Simulation summary

Ca1 K2 O8 S2 in R-3m, ion: Mn2+, site: Ca by r²SCAN+U, scaled to measurement -> r²SCAN+U emission energy E_em of Mn²⁺ 2.21 eV
ordered CuGaGe0.5Si0.5S4 in C2, (10-1) surface by the study of adsorption in HSE06+D4 (starting from r²SCAN's structures) -> energy of adsorption of CO from the D4-corrected HSE06 hybrid functional -0.79 eV
tetraarsenic trisulfide in Pnma by HSE06+D3 -> calculated minimum direct band gap 2.52 eV, density 3.86 g/cm³, formation energy with respect to competing phases 39 meV atom⁻¹ [experiment: density 3.6 g/cm³ (dimorphite II)]
monoclinic barium bismuth oxide in C2/m, (100) surface by r²SCAN -> surface energy γ 0.51 J/m^2
rock-salt burnt lime in Fm-3m by HSEsol -> formation enthalpy -3.10 eV per atom [experiment: formation enthalpy -635.09 kJ/mol (lime, 298 K, calorimetry)]
InRhO3 perovskite by HSE06 -> calculated minimum direct band gap 2.18 eV, calculated band gap including spin-orbit coupling 2.17 eV
As2 Mg1 Ni2 in I4/mmm by r²SCAN -> formation enthalpy -0.30 eV per atom
B1 Hf1 Sn1 in R-3m by r²SCAN -> calculated band gap 0.00 eV